crystal & case & theory & remark & result \\
\hline
amorphous 74.2SiO2–16.5CaO–3.1P2O5–6.2TiO2 (mol%) & - & r2SCAN+rVV10 & a learned potential made the glass; this method failed its lab check; its conductivities tend to be low & harmonic (Allen-Feldman) thermal conductivity at 100 K 0.423 W/mK; harmonic (Allen-Feldman) thermal conductivity at 150 K 0.581 W/mK; harmonic (Allen-Feldman) thermal conductivity at 200 K 0.689 W/mK; harmonic (Allen-Feldman) thermal conductivity at 250 K 0.767 W/mK; harmonic (Allen-Feldman) thermal conductivity at 400 K 0.905 W/mK; harmonic (Allen-Feldman) thermal conductivity at 500 K 0.955 W/mK \\
amorphous 57SnO2–27ZnO–16MgO (mol%) & - & r2SCAN+rVV10 & a learned potential made the glass; this method failed its lab check; its conductivities tend to be low & harmonic (Allen-Feldman) thermal conductivity at 600 K 0.927 W/mK \\
amorphous Ag5Se95 & - & r2SCAN+rVV10 & a learned potential made the glass; this method failed its lab check; its conductivities tend to be low & harmonic (Allen-Feldman) thermal conductivity at 600 K 0.147 W/mK \\
amorphous 70.9Al2O3–10.9P2O5–18.2SiO2 (mol%) & - & r2SCAN+rVV10 & a learned potential made the glass & average Z*(Al) 2.74 e; average Z*(O) -1.73 e; average Z*(P) 3.54 e; average Z*(Si) 3.12 e \\
amorphous Ge23Sb18Si18Se41 & - & r2SCAN+rVV10 & a learned potential made the glass & constant-volume specific heat (harmonic approximation, 100 K) 0.209 J/g·K; constant-volume specific heat (harmonic approximation, 150 K) 0.253 J/g·K; constant-volume specific heat (harmonic approximation, 200 K) 0.279 J/g·K; constant-volume specific heat (harmonic approximation, 250 K) 0.293 J/g·K; constant-volume specific heat (harmonic approximation, 300 K) 0.303 J/g·K; constant-volume specific heat (harmonic approximation, 400 K) 0.313 J/g·K \\
amorphous Ge28Si17Te29Se26 & - & r2SCAN+rVV10 & a learned potential made the glass; this method failed its lab check; its conductivities tend to be low & harmonic (Allen-Feldman) thermal conductivity at 600 K 0.147 W/mK \\
amorphous 29Al2O3–41.3WO3–29.7HfO2 (mol%) & - & r2SCAN+rVV10 & a learned potential made the glass & ρ 5.770 g/cm3; elastic modulus (E) 82.511 GPa; average cation coordination 5.037; avg. bond length 1.893 Å; energy of formation -2.901 eV/atom \\
amorphous Si39La31Zr30 oxide & - & r2SCAN+rVV10 & a learned potential made the glass & high-frequency dielectric constant ε∞ 3.52; static relative permittivity 15.4 \\
amorphous Ti74Nb20Bi6 oxide & - & r2SCAN+rVV10 & a learned potential made the glass; this method failed its lab check; its conductivities tend to be low & harmonic (Allen-Feldman) thermal conductivity at 100 K 0.458 W/mK; harmonic (Allen-Feldman) thermal conductivity at 150 K 0.674 W/mK; harmonic (Allen-Feldman) thermal conductivity at 200 K 0.831 W/mK; harmonic (Allen-Feldman) thermal conductivity at 250 K 0.945 W/mK; harmonic (Allen-Feldman) thermal conductivity at 400 K 1.13 W/mK; harmonic (Allen-Feldman) thermal conductivity at 500 K 1.19 W/mK \\
amorphous Ni83N17 & - & DFT (r2SCAN) & a learned potential made the glass; some cells are partly ordered & constant-volume specific heat (harmonic approximation, 100 K) 0.246 J/g·K; constant-volume specific heat (harmonic approximation, 150 K) 0.326 J/g·K; constant-volume specific heat (harmonic approximation, 200 K) 0.374 J/g·K; constant-volume specific heat (harmonic approximation, 250 K) 0.405 J/g·K; constant-volume specific heat (harmonic approximation, 300 K) 0.426 J/g·K; constant-volume specific heat (harmonic approximation, 400 K) 0.450 J/g·K \\
amorphous AlN & C on N's site, mean over sites & hybrid DFT (HSE06) & this method failed its lab check in oxides; a learned potential made the glass & (2+/+) double donor level above the valence band 0.71 eV; (2+/+) double donor level below the conduction band 2.81 eV; (+/0) donor level above the valence band 1.43 eV; (+/0) donor level below the conduction band 2.08 eV; (0/-) acceptor level above the valence band 1.41 eV; (0/-) acceptor level below the conduction band 2.11 eV \\
amorphous Ge34Se66 & - & a learned potential & - & ρ 3.974 g/cm3; atomic number density 31.156 atoms/nm³; ⟨r⟩ 2.688 \\
amorphous Sn58Zr26In16 oxide & - & DFT (r2SCAN) & a learned potential made the glass & static relative permittivity 16.557 \\
amorphous B55N23H22 (density 2.413 g/cm³) & - & r2SCAN+rVV10 & a learned potential made the glass & average Z*(B) 0.89 e; average Z*(H) 0.00 e; average Z*(N) -2.13 e \\
amorphous 58.3HfO2–27.4SiO2–10.9Y2O3–3.4La2O3 (mol%) & - & r2SCAN+rVV10 & a learned potential made the glass & constant-volume specific heat (harmonic approximation, 100 K) 0.143 J/g·K; constant-volume specific heat (harmonic approximation, 150 K) 0.213 J/g·K; constant-volume specific heat (harmonic approximation, 200 K) 0.268 J/g·K; constant-volume specific heat (harmonic approximation, 250 K) 0.309 J/g·K; constant-volume specific heat (harmonic approximation, 300 K) 0.341 J/g·K; constant-volume specific heat (harmonic approximation, 400 K) 0.383 J/g·K \\
Co73Nb19Fe8 glass & - & DFT (r2SCAN) & a learned potential made the glass & ρ 8.811 g/cm3; ⟨CN⟩ 12.59; avg. bond length 2.602 Å; energy of formation 0.074 eV/atom \\